First-principles data

formula; case; method; remark; result
C in place of one Mo atom 3.0 Å below the Mo(100) surface; C relaxes off the site; r²SCAN+rVV10 on rescaled rev-vdW-DF2 geometries; the same calculation in rev-vdW-DF2 missed its lab check on pure metals; "substitutional defect formation energy (μ_C from gaseous CH4 minus 2 H2, μ_Mo from bulk solid Mo) 3.94 eV; solute segregation energy (zero at the corresponding site 4.6 Å deep, negative where this site is more stable) -0.23 eV"
Mg substituting for one Mo atom at a depth of 3.1 Å in Si-terminated tetragonal MoSi2(112); -; r²SCAN+rVV10 on rescaled rev-vdW-DF2 geometries; "the same calculation in rev-vdW-DF2 missed its lab check on pure metals; a host atom moved far off its site"; "energy to replace one molybdenum atom with magnesium using the elemental solids as reservoirs 2.86 eV; solute segregation energy (zero at the corresponding site 5.0 Å deep, negative where this site is more stable) -0.38 eV"
single B-for-Rh substitution in the uppermost atomic plane of Rh(110); structural relaxation displaces boron from the site; BEEF-vdW on rescaled rev-vdW-DF2 geometries; the same calculation in rev-vdW-DF2 missed its lab check on pure metals; "ΔE for host + BH3(g) → host with B in place of one Rh + 3/2 H2(g) + Rh(s) -1.21 eV; solute segregation energy (zero at the corresponding site 5.2 Å deep, negative where this site is more stable) -1.26 eV"